First-principles data

compound  symmetry  system  theory  remark  vacuum work function [eV]
tetragonal CaLa4Te5  No. 139  (1 1 0) slab, slab thickness = 12.7 Å  DFT (LDA)  -  3.32
orthorhombic VPtB  No. 63  (0 0 1) slab, slab thickness = 4.4 Å  DFT (r2SCAN)  -  4.92
WPtAu  P4/nmm  (100) surface, 4.2 Å film  hybrid DFT (HSE06)  -  4.81
hexagonal Ti4AuC2Sb  No. 187  (11-20) slab, slab thickness = 7.8 Å  MVS  -  3.89
monoclinic Mg2Au3Ag4  No. 12  (1 0 0) slab, slab thickness = 8.7 Å  r2SCAN+SOC  -  3.99
orthorhombic Nb2MoGe6  No. 21  (0 0 1) slab, slab thickness = 6.7 Å  DFT-PBEsol  -  4.14
Ta5W4Al  P4/mmm  (110) surface, 4.6 Å film  hybrid DFT (HSE06)  -  4.85
rhombohedral Rh4Cu  No. 166  (10-11) slab, slab thickness = 4.6 Å  hybrid DFT (HSE06)  -  4.93
orthorhombic CV2  No. 60  (1 1 0) slab, slab thickness = 7.1 Å  DFT (r2SCAN)  -  3.05
monoclinic Pd3Cu7  No. 12  (1 0 0) slab, slab thickness = 19.3 Å  DFT (r2SCAN)  -  4.38
orthorhombic TaW3Mo4  No. 71  (0 1 0) slab, slab thickness = 11.2 Å  r2SCAN+SOC  -  4.70
MgScAu2  Fm-3m  (110) surface, 14.0 Å film  HSE12s  -  3.81
Ti8Nb  I4/mmm  (110) surface, 6.1 Å film  DFT (r2SCAN)  -  4.04
cubic Mn2FeAs  No. 216  (1 1 0) slab, slab thickness = 4.0 Å  PBEsol+SOC  -  4.13
Ni2InGa2  -  (10-10) film, ca. 11 Å thick, in the ordered crystal's own setting, outermost Ga sites occupied by Zn  MVS  -  4.59
InSbO3  -  Hg_In in a sheet, 1/6 substitution  sX-LDA  doubtful: a missing or small moment may come from starting with too little spin, or none  6.22
Sc3Ru2Ir  -  (10-10) film, film thickness ~8 Å, {211}-oriented with respect to the parent cubic axes, Pt in place of the outermost Ir  DFT (r2SCAN)  -  3.62
tetragonal ScHfCu  No. 129  (1 0 0) slab, slab thickness = 7.8 Å  N12  -  3.26
monoclinic BaIn3Bi2  No. 12  (1 1 0) slab, slab thickness = 5.3 Å  DFT-PBEsol  -  3.70
NaCl-type neptunium monosulfide  -  (0 0 1) slab, slab thickness = 8.1 Å  PBEsol+D4  -  2.88
tetragonal BaPd2SnSb  No. 129  (1 0 0) slab, slab thickness = 9.3 Å  MS-PBEl  -  3.68
ScHf2N3  P-3m1  (11-20) surface, 9.5 Å film  hybrid DFT (HSE06)  -  3.05
tetragonal BaIn3Bi  No. 107  (1 0 0) slab, slab thickness = 7.3 Å  HISS  doubtful: the cells may differ in a second way, such as a distortion that only some of them made, so their differences needn't come from the stated change  3.65
rhombohedral InSbGeTe4  No. 160  sheet, 2 monolayers  DFT (LDA)  doubtful  4.57
TaPdNiTe3  -  Pd_Ni× in a sheet, 36-atom supercell  DFT-PBEsol  -  4.60
ZrRh2  -  (100) film, ~11 Å thick  DFT-PBEsol  -  3.97
tetragonal ScNiC2  No. 129  (1 0 0) slab, slab thickness = 6.7 Å  SG4  -  3.72
Mg3Pt7  -  (100) film, film thickness ~14 Å, {110}-oriented with respect to the parent cubic axes, Zn in place of the outermost Mg  DFT (r2SCAN)  -  4.99
tetragonal Ag8Sn  No. 139  (0 0 1) slab, slab thickness = 6.1 Å  DFT-PBEsol  -  4.30
Heusler HfNi2Al  -  (1 1 0) slab, slab thickness = 10.6 Å  DFT-PBEsol  -  4.16
monoclinic Mo4ReS8Se2  No. 8  sheet, number of layers: 1  optB86b-vdW  -  4.18
orthorhombic NiAu5Cu6  No. 65  (0 1 0) slab, slab thickness = 11.7 Å  hybrid DFT (HSE06)  -  4.68